Calculated properties

* diamond(111), with one H on each top C atom, after adsorbing 1.1 HCl per nm², 0.88 nm² cell: r2SCAN+rVV10 (remark: a rebuilt layer, which a real surface needn't reach; from a provisional projection) mean Cl-C ICOHP for added chlorine bonded to 1 C -6.42 eV, mean ICOBI per Cl–C bond, added Cl with 1 C neighbors 0.85